DFT results

* a-InZnO (In:Zn = 5:1), Zn atom (neighbours O at 1.90, 2.00, 2.07 and 2.07 Å; nearest metal In at 2.87 Å; 2.81 Å from the defect) at interstitial H (charge 0; as H on metal; nearest metals Zn at 1.9 Å, Zn at 2.8 Å, Zn at 3.0 Å, In at 3.0 Å and In at 3.1 Å): r2SCAN (remark: a learned potential made the glass; the isotropic part lacks core polarization; this form is never the stable one in HSE06) Fermi contact term a_iso for ⁶⁷Zn -6.9 MHz, smallest-magnitude principal value of the ⁶⁷Zn hyperfine tensor -6.7 MHz, ⁶⁷Zn hyperfine principal value (intermediate in magnitude) -6.9 MHz, zinc-67 principal hyperfine parameter A of largest magnitude -7.0 MHz
* N_O defect in a-In-Zn-O (In/Zn = 1/3), O site, originally CN = 4 with r(O–Zn) = 1.96, 1.96, 2.00, 2.05 Å: HSE06 (relaxed in HSE06) (remark: a learned potential made the glass; not checked against measurements, and a related check on crystals missed; one site in one model) correlation energy U 0.32 eV
* Si(100)-(2×1):Cl with Cl–Si–Si–Cl dimers, F atom (bonded to Si of the surface; 1.4 Å below the adsorbate-free surface's top heavy atom) of reacted XeF2 (split into Xe (with no bond to the surface) and 2 × F (on Si)), coverage 0.85 × 10¹⁴ cm⁻²: r2SCAN ΔSCF on r2SCAN+rVV10 geometries (remark: not checked against measurements; other products may be lower) F 1s CLS vs. Xe-bonded F in gas-phase XeF2 0.26 eV, F 1s initial-state shift vs. Xe-bound F in XeF2(g) 1.67 eV, screening term in ΔEB(F 1s) relative to Xe-bound F in XeF2(g) -1.41 eV
* the gas-phase dissociation AlH(OMe)⁻ → AlH + OCH3⁻: ωB97M-V//ωB97X-D3(BJ) (remark: not checked against measurements) 0 K dissociation energy 2.98 eV
* the aqueous cleavage of the Si-N bond of Si(OH)3-NHSi(OH)3 (a cluster model of silicon nitride) by HF with H3O⁺, 3 further explicit waters, etchant at 1 mol/L, its parts already together, associative path: ωB97M-V/C-PCM//B3LYP-D4 (remark: this method missed its lab check) ΔG of the reactant complex vs. separated reactants (25 °C) 12.7 kJ/mol, G(adduct intermediate) − G(separated reactants) at 25 °C -28.3 kJ/mol, ΔG‡(TS2) with respect to the separated reactants for Si–N bond scission at 25 °C -11.1 kJ/mol, relative Gibbs energy of the post-reaction complex (25 °C, separated reactants as zero) -87.5 kJ/mol
* a-InGaZnO4 obtained at a quenching rate of 3 K ps⁻¹, O atom (bonded to 1 Ga and 2 Zn; 3.61 Å from the defect) at an O vacancy (charge +2; the missing O was bonded to 3 In and 1 Zn; nearest metals In at 2.2 Å, In at 2.3 Å, In at 2.6 Å, Zn at 2.7 Å and Ga at 3.1 Å): r2SCAN (remark: not checked against measurements; a learned potential made the glass; without the cell's charged background, about 0.2 eV higher per unit of positive charge; with the core hole its sign may differ) initial-state O 1s core-level shift (CLS) from the mean O binding energy in the defect-free film -0.23 eV, initial-state O 1s core-level binding energy shift relative to the same atom in the defect-free structure 0.07 eV
* surface reaction CCC_ads → C2_ads + C_ads at the Al/Sc-terminated (111) surface of Al3Sc: rev-vdW-DF2 (remark: this method missed its lab check) ETS − EIS, with the adsorbed reactant as initial state 1.06 eV
* zinc-blende indium arsenide (F-43m), Cl atom occupying an As lattice site (Cl_As), in the q = +2 charge state: PBEsol (remark: the host's gap nearly or wholly closes in this functional) force constant k of the Cl–In stretch (4 nearest In atoms) -0.1 eV/Å²
* tantalum disilicide (TaSi2) (P6222), N_Si at the (0001) stacking fault, displacement vector 1/6[2-1-10]: r2SCAN (remark: not checked against measurements; the reference site may not be converged; a lower structure may be missing) segregation energy at the site closest to the fault plane (negative = bound) -0.063 eV, segregation energy at the lowest-energy site near the fault (negative = bound) -0.802 eV, Δγ per 1% of sites (dilute random solution estimate) -11.0 mJ/m²
* near-interfacial V_O defect containing 2 added H atoms, a-HfO2 on a-InGa3Zn2O8, z = 0.2 Å into amorphous HfO2, with z = 0 at interface 1: r2SCAN (remark: one site in one model; includes a wider rearrangement of the stack; a lower structure may be missing; the passivant doesn't stay bonded at the defect; not checked against measurements) EB (bound if positive) relative to 2 separate interstitial H atoms at 3.8 Å in a-HfO2, for EF = E_VBM(a-InGa3Zn2O8) -0.67 eV, dissociation energy into 2 separate interstitial H atoms 3.8 Å into amorphous HfO2 (positive if bound), Fermi level at midgap in amorphous InGa3Zn2O8 -0.67 eV, BE (positive if bound) vs. 2 separate interstitial H 3.8 Å into a-HfO2, EF set at the a-InGa3Zn2O8 CBM -0.67 eV
* a-InGaO (In:Ga = 2:1), O atom (bonded to 4 In at 2.08 to 2.28 Å), pristine, quenched model 1: r2SCAN (remark: such values missed their lab check; a learned potential made the glass) ¹⁷O quadrupolar coupling constant C_Q -2.38 MHz, asymmetry parameter of the nuclear quadrupole interaction 0.46
* zinc-blende GeSi (F-43m), Cu on Si's site: DD-RSH-CAM Cu–Ge nearest-neighbour bond length for charge +1 2.36 Å, displacement of Cu from the lattice site in charge state +1 0.09 Å, Cu–Ge nearest-neighbour bond length for charge 0 2.33 Å, displacement of Cu from the lattice site in charge state 0 0.02 Å, Cu–Ge nearest-neighbour bond length for charge -1 2.30 Å, displacement of Cu from the lattice site in charge state -1 0.01 Å
* atomic H adsorbed on hydroxylated monoclinic ZrO2(-111), with 2.3 terminal OH, 2.3 bridging OH and 2.3 H2O per nm², coverage of 0.75 × 10¹⁴ cm⁻²: r2SCAN+rVV10 Q_Bader(adsorbate), net 0.58 e, vacuum level shift upon adsorption -0.11 eV, size of the Hirshfeld-partitioned spin moment on the adsorbed species 0.04 μ_B
* hexagonal La2O3 (P-3m1), vacancy of O, on the O site with 6 La neighbours at a mean 2.73 Å, net spin 0 μB at charge 0 and 1 μB at charge -1: DD-r2SCAN (remark: one charge is never the lowest (negative U); the host also self-traps holes; such values missed their lab check) emission FWHM at 0 K for hole capture in charge state -1 0.48 eV
* gaseous Zn(allyl)Cl⁺, doublet, cation of: (allyl)chlorozinc: ωB97X-D3(BJ) Hirshfeld charge q(Zn) 0.68 e, Hirshfeld partial charge on the allyl moiety 0.51 e, Hirshfeld charge q(Cl) -0.19 e, spin population (Hirshfeld) of the zinc atom 0.10, Hirshfeld spin population on the allyl ligand 0.89, spin population (Hirshfeld) of the chlorine atom 0.02
* amorphous InGaZnO_x (In/Ga/Zn molar ratio 4/2/3), O atom (of a hydroxyl; neighbours In at 2.23 Å (which has 5 O), In at 2.26 Å (6 O), In at 2.31 Å (5 O); H at 0.995 Å; 1.0 Å from the defect) at interstitial H (charge +1; as a hydroxyl; nearest metals In at 2.6 Å, In at 2.6 Å, In at 2.7 Å, Ga at 2.8 Å and In at 3.0 Å): LAK ΔSCF on r2SCAN geometries (remark: a learned potential made the glass; without the cell's charged background, about 0.2 eV higher per unit of positive charge) O 1s binding energy relative to the average for oxygen in the defect-free film 1.57 eV
* decomposition of adsorbed Al(CH3)2F to adsorbed Al(CH3)F and adsorbed CH3 on the W(110) surface: RPBE//rev-vdW-DF2 (remark: no saddle, as the path falls straight to the products; the top lies below the separated reactants or products) energy of the highest point on the proposed path relative to the gas-phase reactant -1.00 eV
* freestanding Hf0.5Zr0.5O2 membrane with (011) faces and 8 cation layers, derived from the polar oIII polymorph (Pca2_1), polar axis c, Hf and Zr in alternate planes, in-plane lattice relaxed, with areas as cut, with 1 × (OH⁻ added on the positive face and H⁺ added on the negative face) per 37 Å² cell: HSE06 on r2SCAN+rVV10 geometries (remark: not checked against measurements; sensitive to the arrangement of H; the k-mesh can miss a band edge) ionization energy (IE) of the surface toward which the polarization points 7.90 eV, IP on the negative side of the polarization 6.74 eV, electron affinity (positive polarization face) 2.64 eV, EA (negative polar face) 1.48 eV, theoretical Eg (counting any surface states) 5.26 eV
* Pb2ZrTiO6 (R3m), Mo on Ti's site: HSE06 zero-phonon line for hole capture in charge state +1 2.13 eV, Franck-Condon shift dFC for capture of a hole by a center of charge +1 0.95 eV, mean phonon energy of the q → q + 1 hole-capture transition with q = +1 78 meV, classical hole capture barrier (q = +1) 0.36 eV, luminescence peak if a centre of charge +1 captures a hole radiatively 1.18 eV, emission FWHM at 300 K for hole capture in charge state +1 0.67 eV
* loss of one H atom from adsorbed CH3CCH to the Mo(110) surface, leaving CH2CCH* and H*: r2SCAN+rVV10//rev-vdW-DF2 (remark: not checked against measurements) surface reaction energy ΔE, each adsorbate in its own cell 0.10 eV
* the aqueous cleavage of the Ga-O bond of Ga(OH)2(H2O)-OGa(OH)2(H2O) (a cluster model of Ga2O3) by H2O2 (keeping its O-O bond), 3 further explicit waters, etchant at 1 mol/L, a path on which the metal first binds the new group: ωB97M-V/SMD//B3LYP-D4 (remark: this method missed its lab check; includes the metal's uptake of water; the metal may hold too few waters; forms with a further bridge, which can be much lower, were left out) ΔG of the reactant complex vs. separated reactants (25 °C) -0.2 kJ/mol, ΔG(INT1) at 25 °C relative to separated reactants (scissile bond intact, incoming non-water ligand coordinated to the metal) 18.8 kJ/mol, G(INT2) − G(separated reactants) at 25 °C (bond intact, new non-aqua ligand on the metal) 0.6 kJ/mol, free energy of the third transition state (Ga-O bond breaking) with respect to the isolated reactants at 25 °C 34.2 kJ/mol, relative Gibbs energy of the post-reaction complex (25 °C, separated reactants as zero) 19.0 kJ/mol
* carbon-bridged OSG (SiCOH) with bridging CH2:O = 1:3 (model Si32C16O48H32), one Kr atom, in the ring of 8 Si, 2 C and 6 O atoms forming one cell's bottleneck, centered 1.7 Å from the closest atom of the undeformed glass, with a closest contact of 2.77 Å between Kr and H: transition-state theory on r2SCAN+rVV10 (remark: not checked against measurements; the glass is a bond-switching model; uncertain by an order of magnitude or more; a real film may be far more permeable) common logarithm of that cell's permeation coefficient in mol/(m s Pa) for a dilute gas at 200 °C -23.6, common logarithm of that cell's permeation coefficient in mol/(m s Pa) for a dilute gas at 400 °C -20.7
* the reaction RhCp(CO)2* → RhCp(CO)* + CO* on Rh(211): harmonic transition-state theory on rev-vdW-DF2 (remark: this method missed its lab check on barriers; a bond is so stretched that an adsorbate may be little more than its pieces; a lower path, on which other bonds change too, may exist; the barrier may be far too high, as the path may not begin at the reactant's lowest pose; it probably has a faster way to split) base-10 logarithm of the forward reaction rate constant in s⁻¹ at 200 °C 4.9, base-10 logarithm of the forward reaction rate constant in s⁻¹ at 300 °C 6.2, base-10 logarithm of the forward reaction rate constant in s⁻¹ at 400 °C 7.2
* the reaction SiCl2* → SiCl* + Cl* on Ir(111): rev-vdW-DF2 (remark: this method missed its lab check) ETS − EIS, with the adsorbed reactant as initial state 0.19 eV, TS energy vs. gas-phase reactant -3.35 eV
* single Ru atom inserted into an amorphous SiCN:H network with 21 at.% H, in charge state +3, EF = (E_VBM + E_CBM)/2, averaged over the most favourable site per cell: r2SCAN (remark: not checked against measurements; the glass is a bond-switching model; the guest binds to a flaw of the glass in some cells; the glass settled further in some cells) solution energy referenced to bulk Ru 5.08 eV, solution energy referenced to the isolated Ru atom -1.20 eV
* copper (Cu) (Fm-3m), under [100] uniaxial compressive stress: r2SCAN compressive load per unit instantaneous area at 0.8% axial shortening 0.63 GPa, compressive load per unit instantaneous area at 2% axial shortening 1.48 GPa, compressive load per unit instantaneous area at 4% axial shortening 2.59 GPa, compressive load per unit instantaneous area at 6% axial shortening 3.33 GPa, compressive load per unit instantaneous area at 7% axial shortening 3.58 GPa, compressive load per unit instantaneous area at 7.5% axial shortening 3.63 GPa
* wurtzite AlN (P63mc), Cr migration by the interstitial mechanism, path: the lowest for long-range travel within one plane, charge 0: r2SCAN (remark: a change of spin could lower the barrier; the supercell may bias an open shell's anisotropy; not checked against measurements) migration energy Em at ΔV/V0 = -1.5% (hydrostatic) 1.203 eV, migration energy Em at ΔV/V0 = +1.5% (hydrostatic) 0.837 eV, Em at +2% biaxial (001) in-plane strain 0.989 eV, diffusion barrier for the most favourable orientation under uniaxial [100] loading, strain -1% 0.967 eV, diffusion barrier for the most favourable orientation under uniaxial [100] loading, strain +1% 1.009 eV
* substitutional Sn on an Ga site with added F near the amorphous Al2O3/amorphous InGaZnO4 interface, z = 2.5 Å into amorphous InGaZnO4, with z = 0 at interface 1: HSE06 (remark: one site in one model; includes a wider rearrangement of the stack; not checked against measurements) E_bind of F (isolated-atom reference, positive = stable against loss of the atom), EF at the amorphous InGaZnO4 VBM 1.53 eV, fluorine binding energy (positive when bound, relative to the free atom) for a midgap Fermi level in amorphous InGaZnO4 2.84 eV, energy required to remove the F atom to a free atom, with the Fermi level at the CBM of amorphous InGaZnO4 4.15 eV
* polar orthorhombic (Pca21) ZrO2 with Ce on 6.25% of the cation sites, (111) film at +3% biaxial strain, one quasi-random Zr30Ce2O64 cell, uniform polarization reversal through the tetragonal structure: r2SCAN+rVV10 (remark: the tetragonal structure is distorted) average displacement of the anions with respect to the cations 0.446 Å, Z* of an anion averaged over its travel -1.94 e
* gas-phase ion-pair formation e⁻ + SiH(OEt)3 → Si(OEt)3⁺ + H⁻ + e⁻: B2GP-PLYP-D3(BJ)//ωB97X-D3(BJ) (remark: not checked against measurements) thermochemical threshold at 0 K 9.25 eV
* CH3OH adsorbed on Si-terminated tetragonal MoSi2(112): detailed balance with unit sticking on rev-vdW-DF2 (remark: this method missed its lab check on binding energies) log₁₀ of the desorption rate coefficient in s⁻¹ at 200 °C 9.5, log₁₀ of the desorption rate coefficient in s⁻¹ at 300 °C 10.6, log₁₀ of the desorption rate coefficient in s⁻¹ at 400 °C 11.4
* geminal-silanol-terminated α-quartz SiO2(0001) (9.7 OH nm⁻²), etch step (*O)2SiF2 + COF2(g) → (*O)SiF3 + *OCOF (COF2 breaking the Si-O back bond), 1.44 nm² supercell: r2SCAN+rVV10 (remark: charges from the smooth valence density) combined Bader charge of the atoms originally in the gas phase, with the products still adsorbed -0.27 e